rhombohedral Ta2SrBa2O8 in R-3m by GGA-PBEsol → volume per atom 16.7 Å^3/atom
AuBi in P63/mmc by PET-OMat-S (machine-learned potential) → bulk modulus K 72 GPa